According to DFT (r2SCAN), the Zn-Cl complex formed by replacing two Cu atoms with one Zn and one Cl in copper (Cu) (space group Fm-3m) (108-site supercell, 4.39 Å apart, on lattice sites 4.37 Å apart, sharing 2 host neighbours) has a shortest chlorine-copper distance of 2.61 angstrom and an offset Δr(Cl) from the lattice site of 0.00 angstrom.